DFT results

formula & case & theory & remark & result \\
\hline
α-cristobalite SiO2(101) terminated by 4.9 non-geminal single silanol groups per nm² & reaction O-Fe(iPr-amd)* + NH3 → O-Fe(NH2)* + HiPr-amd (co-reactant's ligand exchange; following O-H* + Fe(iPr-amd)2 → O-Fe(iPr-amd)* + HiPr-amd; the grafted Fe is bonded to one O and one OH of the surface; iPr-amd = N,N'-diisopropylacetamidinato), 1.63 nm² surface cell & transition-state theory on r2SCAN+rVV10 & this method missed its lab check on barriers; the products lie above the transition state & log10 of the rate of crossing the barrier in s⁻¹ (from the gas at 1 Torr, per free site, 200 °C) 3.7; log10 of the rate of crossing the barrier in s⁻¹ (from the gas at 1 Torr, per free site, 300 °C) 3.4; log10 of the rate of crossing the barrier in s⁻¹ (from the gas at 1 Torr, per free site, 400 °C) 3.3; log10 of the rate constant of crossing the barrier in s⁻¹ (from the adsorbed state, 100 °C) 2.8; log10 of the rate constant of crossing the barrier in s⁻¹ (from the adsorbed state, 200 °C) 4.8; log10 of the rate constant of crossing the barrier in s⁻¹ (from the adsorbed state, 300 °C) 6.0 \\
Ge(110) covered by 1 ML H (one per top Ge atom) & etch step Br2(g) → Br (held as an anion, near the surface but with no covalent bond to it) + Br (on the site's own Ge and its neighbour Ge), with the surface's Ge-Ge (the named bond) parted (the first reaction of Br2 near the Ge-Ge chain bond of (*Ge)(*GeH)2GeBr), 1.36 nm² surface cell & transition-state theory on HSE06-D3(BJ)//r2SCAN+rVV10 with a ωB97M-V cluster correction & r2SCAN+rVV10 missed its lab check on barriers; a lower path may exist; another bond may react more easily & log10 of the rate of crossing the barrier in s⁻¹ (from the gas at 1 Torr, per free site, 25 °C) -16.5; log10 of the rate of crossing the barrier in s⁻¹ (from the gas at 1 Torr, per free site, 250 °C) -8.5; log10 of the rate of crossing the barrier in s⁻¹ (from the gas at 1 Torr, per free site, 600 °C) -4.2; log10 of the rate constant of crossing the barrier in s⁻¹ (from the adsorbed state, 25 °C) -10.2; log10 of the rate constant of crossing the barrier in s⁻¹ (from the adsorbed state, 250 °C) -0.5; log10 of the rate constant of crossing the barrier in s⁻¹ (from the adsorbed state, 600 °C) 4.7 \\